Simulation summary

According to vdW-DF-cx, MoPO₅ in P4/n (remark: doubtful) has an electron effective mass of 1.26 m_e.
According to r2SCAN, NaLaZr₂O₆ in Pmma (ε_biax = +3.6% in the (010) plane) has an electron effective mass of 0.80 m_e.
According to r2SCAN+D3(BJ), Zn4SiGe3N8 in P1 (+2.4% uniaxial strain along [010], other dimensions held) has an electron effective mass of 0.23 m_e.
At the LDA level, K2AgAlCl6 in Fm-3m (+0.8% biaxial strain in the (001) plane) shows an electron effective mass of 0.30 m_e.
According to LDA, ordered AlP₀.₂₅As₀.₅Sb₀.₂₅ in Pm (uniaxial strain ∥ [001]: +2.4%) has an electron effective mass of 0.25 m_e.
At the PBEsol level, zinc blende BP in F-43m shows an electron effective mass of 0.31 m_e. In experiments on it, the electron mass is 0.67 m_e (zincblende, 300 K).
At the PBEsol level, ordered SrHf₀.₅Ti₀.₅O₃ in P4/mmm (under an applied pressure of 6 GPa) (remark: doubtful) shows an electron effective mass of 0.62 m_e.
At the rev-vdW-DF2 level, ordered GeS₀.₂₅Se₀.₅Te₀.₂₅ in Pm (uniaxially strained by +4.5% along [010], zero transverse strain) shows an electron effective mass of 0.24 m_e.